First-principles data

We ran HSE06 ΔSCF on r²SCAN geometries on a Se-on-O substitution (SeO) in monoclinic InGaZnO4 (indium gallium zinc oxide) (P2/m, no. 10) (Ga and Zn ordered in rows, charge 0, on the O site with 1 Ga at 1.94 Å and 3 In at 2.21 to 2.23 Å, atom: Ga with 4 O at 1.90 to 1.93 Å and 1 Se at 2.30 Å, 2.3 Å from the defect) (remark: such values missed their lab check, which had only other elements) and found that its Ga 2p core-electron binding energy shift (ΔCEBE) relative to the pristine lattice is 0.06 eV.